Computed values

r2SCAN predicts that the Be$_{\mathrm{Y}}$ defect in C-type Y$_2$O$_3$ (at the 8a Wyckoff position with 6 O nearest neighbours, average distance 2.28 Å) (remark: this charge state isn't settled) has a r$_{min}$(Be–O), charge state q = +3 of 1.65 Å, a displacement of Be from the lattice site in charge state +3 of 0.92 Å, a r$_{min}$(Be–O), charge state q = +2 of 1.67 Å, a displacement of Be from the lattice site in charge state +2 of 0.83 Å, a r$_{min}$(Be–O), charge state q = 0 of 1.60 Å and a displacement of Be from the lattice site in charge state 0 of 1.07 Å. B3LYP-D4/C-PCM gives the second transition state in the aqueous cleavage of the Si-Si bond of Si(OH)3-SiH3 (a cluster model of silicon) by water (helped by NH3) (3 further explicit waters, etchant at 1 mol/L, associative path; at this point: Si-Si breaks) an internuclear distance of the scissile Si–Si bond to the leaving group of 2.992 Å and an imag. freq. (abs. value) of 146 cm^-1. r2SCAN gives the 11 non-hydroxyl O atoms (those within 4 Å of the defect) at interstitial H (charge -1; as a hydroxyl; nearest metals Zn at 2.5 Å, Ga at 2.6 Å, Zn at 2.6 Å, Ga at 2.8 Å and In at 2.8 Å) in a-InGaZnO$_4$ cooled at a rate of 270 × 10¹² K/s (remark: not checked against measurements; a learned potential made the glass; it may ionize in a larger cell; metals trap two of the electrons, and in HSE06 such forms are almost never as stable as charge +1; without the cell's charged background, about 0.2 eV higher per unit of positive charge) an average O 1s XPS binding-energy shift (initial-state approximation, referenced to the same atoms without the defect) of 0.08 eV. HSE06 predicts that B on As's site in zinc-blende GaAs in F-43m (charge -2) has a direction-independent on-site spring constant k of boron of 14.0 eV/Å². ωB97M-V//ωB97X-D3(BJ) predicts that the gas-phase dipolar dissociation e⁻ + Rh(CO)(N$_2$) → Rh(N$_2$)⁻ + CO⁺ + e⁻ (remark: not checked against measurements; unsure, as CCSD(T) disagrees) has a 0 K thermochemical limit for the reaction of 15.67 eV. LAK + Landauer transport gives the Σ19 (116)[1-10] symmetric tilt grain boundary in bcc Ta (remark: the same calculation in r2SCAN missed its lab check) a resistance-area product of 0.705 fΩ m², an average reflection probability R of 54.2 % and an areal Landauer conductance of 0.7694 ×10¹⁵ S/m². RPBE gives copper impurity diffusion along the Σ7 [$\bar{1}$11](321) STGB of FCC aluminum (remark: the same calculation in r2SCAN missed its lab check) an activation energy for migration of the Cu–vacancy pair on Al sites along [$\bar{1}$11] of 0.74 eV, an activation energy for migration of the Cu–vacancy pair on Al sites along [1$\bar{4}$5] of 0.74 eV, an E$_m$(Cu_i) along [$\bar{1}$11], interstitial or interstitialcy of 0.75 eV and an E$_m$(Cu_i) along [1$\bar{4}$5], interstitial or interstitialcy of 0.75 eV. r2SCAN gives a dangling bond of N3≡Ga• type near the SiO$_2$ interface with both polar faces of GaN (0.7 Å into the GaN from interface 1, the Ga face, (0001), of GaN against SiO2, total charge 0, reaction: Ga-H + HF → Ga-F + H2) (remark: one path at one site in one model; the H2 is bound to the site; an end point may not be fully relaxed; not checked against measurements) an initial-state energy E$_{IS}$ referenced to the isolated neutral passivated dangling bond and HF(g) of -0.22 eV and a reaction energy referenced to isolated reactants, with the products fully separated of -0.68 eV. HSE06 gives interstitial H at the interfaces of Si$_3$N$_4$ on both polar surfaces of GaN (defect bound to 1 N at q = +1 and to 1 Si at q = -1, located in amorphous Si$_3$N$_4$ 0.9 Å from interface 2 with N-polar (000$\bar{1}$) GaN) (remark: one site in one model; this method missed its lab check) a thermodynamic charge transition level ε(+1/-1) referenced to the GaN valence band maximum of 3.11 eV, a trap level (+1/-1) below E$_C$ of GaN of 0.11 eV, a +1/-1 CTL referenced to the VBM of amorphous Si$_3$N$_4$ of 2.79 eV and a trap level (+1/-1) below E$_C$ of a-Si$_3$N$_4$ of 1.65 eV. LDA predicts that a 5-layer stack of WS2 in AbA BcB AbA BcB CaC stacking (sites lettered from the bottom, anions in capitals) (remark: not checked against measurements; the LDA lacks long-range dispersion) has a binding energy per interface between layers of 12.10 meV/Å^2. r²SCAN+rVV10 gives N-covered Cu(111) at a coverage of 1.5 N atoms/nm², starting from the clean surface (0.66 nm² supercell) a number of severed backbonds in the slab cell of 0.0. r²SCAN on HSE06 geometries predicts that the (Ge$_{\mathrm{Si}}$ + As$_{\mathrm{Si}}$) complex in low quartz (SiO$_2$) (charge 0, spin 1/2, about C1 symmetry, nucleus: O with 1 Si at 1.63 Å and 1 As at 1.81 Å, 1.81 Å from the atom with the most spin) (remark: this charge is never the stable one) has a ¹⁷O quadrupole coupling constant of -5.91 MHz and a N↑ − N↓ in the atom's Voronoi cell of 0.245 electrons. r²SCAN+rVV10 gives zb-GaN with 6.25% of the cations replaced by Ca and 2.08% of the N sites left vacant for charge compensation (unstressed, disorder represented by a single Ga$_{45}$Ca$_3$N$_{47}$ quasirandom cell) (remark: not checked against measurements) a relative energy (wurtzite phase = 0) of 23.1 meV per formula unit. rev-vdW-DF2 on r²SCAN+rVV10 geometries predicts that one Cs atom on free-standing graphene with a six-atom hole (one ring) whose 6 rim atoms are replaced by O (remark: the same calculation in r2SCAN+rVV10 missed its lab check) has a binding energy at the most stable site, relative to the free atom (positive = bound) of 2.13 eV, an energy of the transition state for crossing the sheet, with the free atom as zero of -1.78 eV, a lowest-energy-site energy with respect to an adatom on the pristine monolayer of -0.60 eV and a transition-state energy for passing through the sheet, relative to an adatom on the pristine sheet of -0.25 eV. RPBE at r²SCAN's lattice gives the Mg$_{\mathrm{Si}}$ defect in diamond cubic Si (charge -2, Td symmetry, atom: the defect's Mg, with 4 Si as neighbours) an Einstein frequency along the stiffest axis (all other atoms fixed, 64-site supercell, single k-point) of 323 cm^-1. r²SCAN+rVV10 predicts that ZnMe2 adsorbed on bare TiN(100) (molecular adsorption, coverage 0.86 nm⁻²) (remark: this method missed its lab check) has an energy of adsorption, negative when adsorption is favorable of -1.08 eV. r²SCAN + T-matrix and Boltzmann transport predicts that the O$_{\mathrm{N}}$ defect in c-BN (+1 charge state, 1 × 10²⁰ defects per cm³, excluding phonon scattering by free carriers) (remark: this method missed its lab check on dopants that give free carriers) has a phonon thermal conductivity at 300 K with the defect's mass mismatch but unchanged force constants of 806 W/m·K. rev-vdW-DF2 gives an ordered monolayer of the thiol C12H26S (R-SH → RS* + H*, R = dodecyl, H* on a surface anion) on bare monoclinic HfO2(-111) (remark: this kind of calculation missed its lab check; at one density or more, protons moved, so the layer isn't quite the equation's product) a surface coverage giving the lowest energy per molecule, out of 2.29 and 4.58 of 2.29 molecules/nm². r²SCAN+rVV10 gives CF$_3$ on an initially clean (111) surface of CoSi$_2$, topmost layers Si-Co-Si (molecular adsorption, coverage 0.91 nm⁻²) (remark: at best metastable, as a reacted form is lower in r2SCAN+rVV10) a deformation energy of the surface of 0.12 eV, a distortion energy of the adsorbate, E$_{dist}$,ads of 0.19 eV, an interaction energy of the deformed adsorbate and surface of -2.51 eV, a nonlocal vdW term of the adsorption energy of -0.21 eV, a ZPE change on adsorption of 0.03 eV and a top harmonic vibrational wavenumber of the adsorbate of 1102 cm^-1. transition-state theory on HSE06-D3(BJ)//r²SCAN+rVV10 (no better than guessing on published processes) predicts that the initial uptake of TiCl4 with no inhibitor on Cu$_2$O(100) (native Cu oxide model, 5.6 bridging OH/nm²) vs. a-TiO$_2$ (4.1 OH/nm²) (precursor gas at 10 Pa) (remark: r2SCAN+rVV10 missed its lab check on sticking probabilities; first steps on ideal surfaces, not a film's selectivity; one patch of a glass that a learned potential made; this approach missed its lab check on selectivity; uptake on TiO2 may be too high) has a log₁₀ of the uptake selectivity ratio, oxidized Cu over TiO$_2$, at 150 °C of 0.0, a log₁₀ of the uptake selectivity ratio, oxidized Cu over TiO$_2$, at 250 °C of 0.0 and a log₁₀ of the uptake selectivity ratio, oxidized Cu over TiO$_2$, at 350 °C of 0.0. rev-vdW-DF2//PBE0-D3(BJ) gives the gas-phase reaction Ru(CH2CHCHCH2)(CO)3 → Ru(CH2CHCHCH2)(CO)2 + CO (remark: the same calculation in ωB97M-V missed its lab check) a reaction enthalpy at 298 K of 177.0 kJ mol⁻¹. HSE06 on r²SCAN geometries gives an O atom (bonded to 2 In and 1 Ga; 3.95 Å from the defect) at interstitial H (charge +1; as a hydroxyl; nearest metals Ga at 2.3 Å, In at 2.5 Å, In at 2.5 Å, Ga at 2.7 Å and Ga at 2.9 Å) in amorphous In-Ga mixed oxide with a molar In-to-Ga ratio of 1:2 (remark: such values missed their lab check; a learned potential made the glass) a C_Q(¹⁷O) of 3.46 MHz. r²SCAN-D4//ωB97X-D3(BJ) gives electron ionization of gaseous Fe(CO)$_4$ with neutral loss of Fe(CO)$_3$ to leave CO⁺ and 2 free electrons (remark: not checked against measurements; a ground state's spin is unsure) a 0 K thermochemical limit for the reaction of 15.51 eV. r²SCAN-D4//ωB97X-D3(BJ) predicts that the gas-phase dissociative ionization e⁻ + V(NMe2)4 → V(NMe2)3⁺ + NMe2 + 2 e⁻ (remark: not checked against measurements) has a 0 K thermochemical limit for the reaction of 8.63 eV. r²SCAN-D4/SMD//B3LYP-D4 gives Si–O bond cleavage in SiH(OSiH$_3$)$_2$–OSiH$_3$ (hydrogen silsesquioxane cluster model) by HF with H$_3$O⁺ in aqueous solution (reactants plus 3 explicit H2O, preformed etchant complex conc. 1 M, associative mechanism, alt. to lowest path found) (remark: this method missed its lab check) a Δ‡G at 25 °C (greatest increase from the reactants or any preceding local minimum) of 75.2 kJ mol⁻¹. ωB97M(2)//PBE0-D3(BJ) predicts that the gas-phase reaction CoCp(CO)(NH3) → CoCp(NH3) + CO (remark: this method missed its lab check; a ground state's spin is unsure) has a BDE at 298 K of 128.6 kJ mol⁻¹. rev-vdW-DF2 gives the band of the Si-H stretch of SiH3 bonded to Si (one mode per cell) at the reacting site after the step SiH4(g) → SiH3* + H* (at the two atoms of one dimer (bare Si and bare Si)) on clean Si0.75Ge0.25(001)-2×1 (2.4 nm² cell) (remark: the product may have lower forms) a d$_{avg}$ of the bonds involved in the stretching mode of 1.497 Å. PBE0-D3(BJ)/SMD//B3LYP-D4 with no outer waters and a literature proton hydration energy gives the acid ionization C$_7$H$_6$NO$_4$⁺(aq) ⇌ H⁺(aq) + C$_7$H$_5$NO$_4$(aq) (ligand, in any protonation state: dipicolinate) (remark: the same calculation in ωB97M-V/SMD missed its lab check; the method's mean absolute error on like measurements is 3.8 log units) an acid ionization constant (pK_a) at 25 °C of -2.6. r²SCAN + T-matrix and Boltzmann transport predicts that the Y$_{\mathrm{In}}$ defect in bixbyite In$_2$O$_3$ (C2 site of the In sublattice, no net charge, 1x10^20 defects per cm^3) (remark: this method missed its lab check) has a lattice thermal conductivity κ$_L$ at 300 K for a boundary mean free path of 20 nm of 3.78 W/m·K, a lattice thermal conductivity κ$_L$ at 300 K for a boundary mean free path of 100 nm of 6.35 W/m·K and a lattice thermal conductivity κ$_L$ at 300 K for a boundary mean free path of 1000 nm of 10.7 W/m·K. r²SCAN+rVV10 gives La-doped wurtzite GaN with La on 8.33% of cation sites (no applied stress, one SQS realization with cell contents Ga$_{44}$La$_4$N$_{48}$, uniformly poled (one domain)) (remark: this method missed its lab check) a piezoelectric strain coefficient d$_{33}$ of 4.0 pm/V, a piezoelectric strain coefficient d$_{31}$ of -2.1 pm/V, a piezoelectric strain coefficient d$_{15}$ of -4.8 pm/V and a d33,f piezo coefficient of a clamped thin film (c-axis direction) of 2.73 pm/V. r²SCAN+rVV10 gives HNMe2 adsorbed on Ir(111), with a quarter layer of O in fcc hollows (2×2) (molecular adsorption, coverage 0.98 nm⁻²) a Bader net charge on the adsorbed molecule or its fragments of 0.26 e and a Φ(with adsorbate) − Φ(without adsorbate) of -1.19 eV. HSE06 + transition-state theory with r²SCAN prefactors gives hydrogen interstitial (H_i) in amorphous Ga-Zn oxide with Ga:Zn = 2:1 (avg. over sites) (remark: a learned potential made the glass; not checked against measurements) a lg(k/s⁻¹) of the lowest-barrier H⁺ hop to a different O at 100 °C, charge state +1 of 4.8, a lg(k/s⁻¹) of the lowest-barrier H⁺ hop to a different O at 250 °C, charge state +1 of 7.1 and a lg(k/s⁻¹) of the lowest-barrier H⁺ hop to a different O at 400 °C, charge state +1 of 8.4.